{"compound": "a-HfO2/a-InGaZnO4 interface with a nearby oxygen vacancy", "system": "5.6 Å into the amorphous HfO2 from interface 2, total charge +2, reaction: H in the O vacancy + H on a nearby anion → the vacancy + H2", "method": "HSE06", "remark": "one path at one site in one model; the H2 is bound to the site; only one step of a longer route, starting from an intermediate; not checked against measurements", "E_a (forward) [eV]": 0.21}
{"compound": "H2C2O4-mediated scission of the Mo–O bond of the MoO3 cluster model MoO2(OH)-OMoO2OH in water", "system": "1 M etchant, 3 more waters treated explicitly, bond from the metal to the incoming group forms first", "method": "r2SCAN-D4/SMD//B3LYP-D4", "remark": "this method missed its lab check; no saddle was found, so a constrained structure stands in for it; includes the metal's uptake of water; the metal may hold too few waters; forms with a further bridge, which can be much lower, were left out", "Gibbs free energy of TS2 (Mo–O bond formation) relative to the separated reactants at 25 °C [kJ mol⁻¹]": 16.2}
{"compound": "a-InGaO (In:Ga = 1:5)", "system": "Ga atom (bonded to 5 O; 3.59 Å from the defect) at interstitial H (charge -1; as H on metal; nearest metals Ga at 1.6 Å, In at 2.3 Å, Ga at 3.0 Å, In at 3.1 Å and Ga at 3.2 Å)", "method": "LAK on r2SCAN geometries", "remark": "such values missed their lab check; a learned potential made the glass; usually not the lowest form at this charge", "C_Q (e²qQ/h) of ⁷¹Ga [MHz]": -12.9}
{"compound": "β-Si3N4", "space_group": "P63/m", "system": "Al on Si's site next to Al on Si's site, charge -1, spin 1/2, about Cs symmetry, nucleus: Si with 4 N at 1.69 to 1.75 Å, 4.4 Å from the atom with the most spin, mean of 2 alike", "method": "DD-PBE0 on HSE06 geometries", "net spin within the atom's Voronoi cell [electrons]": 0.000}